{"formula": "H2 on free-standing single-layer h-BN", "case": "coverage 0.74 per nm², intact", "xc": "ωB97M-V//r²SCAN+rVV10", "remark": "not checked against measurements", "adsorption energy (negative if bound) [eV]": -0.05}
{"formula": "TiI4 on Ru(0001) with one hcp-hollow O per four surface Ru atoms in a (2×2) arrangement", "case": "coverage 0.99 per nm², intact", "xc": "r²SCAN+rVV10", "remark": "not checked against measurements; partly dissociated, with a bond stretched by over 18%; at best metastable, as a reacted form is lower in r2SCAN+rVV10; a bond of the surface opens", "adsorption energy (negative if bound) [eV]": -4.77}
{"formula": "Al(NMe2)3 adsorbed on α-cristobalite SiO2(101) with 2.4 OSiMe3 and 2.4 OH per nm²", "case": "coverage 0.61 per nm², intact", "xc": "r²SCAN+rVV10", "remark": "not checked against measurements; distant slab atoms move, so it may depend on the cell's size; one of several forms of this termination; counts from the monomer, though the vapour can be largely dimers", "adsorption energy (negative if bound) [eV]": -0.93}
{"formula": "adsorbed C2H4 on the Si termination of C49-TiSi2(021) (indexed with a < c < b)", "xc": "optB88-vdW//rev-vdW-DF2", "remark": "the same calculation in rev-vdW-DF2 missed its lab check", "adsorption energy (negative if bound) [eV]": -1.13, "formation energy (against CH4(g) and H2(g)) [eV]": 1.19}
{"formula": "SiHMe3 adsorbed on bare CoSi2(111), ending in a Si-Co-Si trilayer", "case": "coverage 0.91 per nm², intact", "xc": "vdW-DF2", "remark": "not checked against measurements; at best metastable, as a reacted form is lower in r2SCAN+rVV10", "adsorption energy (negative if bound) [eV]": -0.33}
{"formula": "TiCl4 adsorbed on the clean p(2×2) Si0.5Ge0.5(100) surface with buckled dimers", "case": "coverage 0.82 per nm², intact", "xc": "rev-vdW-DF2//r²SCAN+rVV10", "remark": "the same calculation in r2SCAN+rVV10 missed its lab check; partly dissociated, with a bond stretched by over 18%; one random arrangement of the alloy; at best metastable, as a reacted form is lower in r2SCAN+rVV10", "adsorption energy (negative if bound) [eV]": -0.95}
{"formula": "CH(SiCl3)CHCHCHCH ring adsorbed on the Si-terminated (011) face of RhSi in the MnP structure (cell setting b < a < c)", "xc": "r²SCAN+rVV10//rev-vdW-DF2", "remark": "the same calculation in rev-vdW-DF2 missed its lab check", "adsorption energy (negative if bound) [eV]": -1.96, "formation energy (against HCl(g), SiH4(g), CH4(g) and H2(g)) [eV]": 2.12}
{"formula": "H2O adsorbed on bare Cu(110)", "case": "coverage 0.93 per nm², intact", "xc": "r²SCAN+rVV10", "remark": "this method missed its lab check", "adsorption energy (negative if bound) [eV]": -0.62}